Computed values

Zn₂OS (I4̄2d, No. 122)
functional: DFT (r2SCAN)
net spin moment: 0.00 μB/atom

NbSbO4 (P-1)
functional: hybrid DFT (HSE06)
theoretical energy band gap: 3.46 eV
measured: NbSbO4 (Pna21): band gap 3.1 eV (powder)

PbAlO(BO3) (Pnma)
functional: DFT (r2SCAN)
modulus of rigidity (G): 53 GPa
E: 133 GPa

ordered Hg₀.₅Cd₀.₅S(112̄0) surface (P3m1, No. 156)
functional: RPBE
remark: relaxed again to a volume 9% larger than its try's
adsorption energy of atomic hydrogen at the GGA-RPBE level: 0.79 eV

Al₂SiTe (I4̄2d, No. 122)
functional: hybrid DFT (HSE06)
enthalpy of formation: -0.22 eV atom⁻¹

TiMo₃ (Immm, No. 71)
functional: DFT (r2SCAN)
theoretical energy band gap: 0.00 eV

ferroelectric LiNbO3 (R3c)
functional: hybrid DFT (HSE06)
theoretical smallest direct band-gap energy Eg,dir: 5.10 eV
measured: smallest direct gap 3.8 eV (single crystal, optical absorption)

LiHg3 (P63/mmc), (0001) surface
functional: DFT (r2SCAN)
surface energy γ: 0.42 J/m^2

CaS₃O₁₀ (P2₁/c, No. 14)
functional: DFT (r2SCAN)
net spin moment: 0.00 μB/atom

Pt₂Al₃(011̄1) surface (P3̄m1, No. 164)
functional: DFT (r2SCAN)
remark: on (01−11), S next to Al, H to Pt
r2SCAN E_act for H₂S_ads dissociation: 0.11 eV
r²SCAN transition state energy for dissociative chemisorption of H₂S: -0.383 eV

Cu(CO)(HSO₄) (P2₁/c, No. 14)
functional: r2SCAN+rVV10
modulus of rigidity (G): 9 GPa
E: 23 GPa

Cu₂HfGa(112̄2) surface (P6₃/mmc, No. 194)
functional: DFT (r2SCAN)
surface energy γ: 2.03 J/m^2

Ti2Cu3 (P4/nmm)
functional: DFT (r2SCAN)
mass per unit volume: 7.02 g cm⁻³
formation energy ΔEcp relative to the most competing phases: 2 meV per atom
energy of cohesion: 4.34 eV atom⁻¹
D(EF): 0.31 per eV per atom

Y₁₂Ni₆Ge (Im3̄, No. 204)
functional: DFT (r2SCAN)
mass per unit volume: 5.48 g cm⁻³
formation energy ΔEcp relative to the most competing phases: 25 meV per atom
energy of cohesion: 4.63 eV atom⁻¹
D(EF): 0.89 per eV per atom

Cd₂Ga₂Se₅ (P2₁, No. 4)
functional: r2SCAN+rVV10
net spin moment: 0.00 μB/atom

Li₃₂RuTa₃₁O₆₄ (Amm2, No. 38)
functional: DFT (r2SCAN)
remark: the magnetic order is undecided
net spin moment: 0.02 μB/atom